Computed values

A surface Mo atom (bonded to 10 Mo, and to 2 Cl of the adsorbate; 0.1 Å above the adsorbate-free surface's top heavy atom) beside reacted InCl3 (split into In (on Mo) and 3 × Cl (on Mo)) on bare Mo(110) slab (coverage 0.89 per nm²) was studied in RPBE ΔSCF on r2SCAN+rVV10 geometries (remark: its lab check passed, but had no case like this; other products may be lower), where its Fermi-referenced Mo 3d5/2 XPS binding energy calibrated to a single measured peak equals 227.81 eV and its ΔE$_{B}$(Mo 3d5/2) relative to the substrate line equals -0.08 eV.